Simulation summary

tetragonal Ag4TeO5 (space group I4/m), (100) face, 12.4 Å thick layer; HSE06; ionization potential (IP) 6.70 eV
B4P3As (space group P3m1); LDA (remark: doubtful: it includes the strain energy of another functional's geometry); ΔHf -0.32 eV per atom
trigonal KNa7O4 (space group P3m1); B3PW91; volume per atom 21.3 Å³ per atom
RuAl6 (space group Cmcm), Sb substituting for Al (site 3 of 3), 1 in 24; PBEsol; electronic density of states near the Fermi level (within about 0.4 eV) 0.320 states/eV per atom